DFT results

KHg2BSe2S2 in Pmn21, on the lattice of AgHg2BSe2S2 | hybrid DFT (HSE06) | theoretical Eg 1.54 eV
Sc2Zr2CoNiZn2 in I4mm, No. 107 | HISS | theoretical Eg 0.00 eV
cuprite cuprous oxide | DFT-LDA | theoretical Eg 0.74 eV [experimental value: band gap 2.17 eV (cuprite)]
Pb3Zr2TiO9 in P3m1 | AM05 | theoretical Eg 2.85 eV
Li4ZnCuAl2 in Cmmm, No. 65 | vdW-DF-cx | theoretical Eg 0.00 eV
Si7C in Pmm2, No. 25, -2.4% uniaxial deformation along [100] | HSE03 | theoretical Eg 0.00 eV
RhCu5 in P4/mmm, No. 123 | r2SCAN+rVV10 | theoretical Eg 0.00 eV
Si3GeTe4I4 in P1, No. 1 | GW (G0W0@r2SCAN) | theoretical Eg 1.89 eV